Computed values

Q: What does r²SCAN give for monoclinic Fe4CoNi (space group P2/m) (remark: doubtful: the cell and its end members may not have kept one structure)?
A: The alloy formation enthalpy from the I4/mmm parent compounds Fe2Co and Fe2Ni is -0.792 meV atom⁻¹.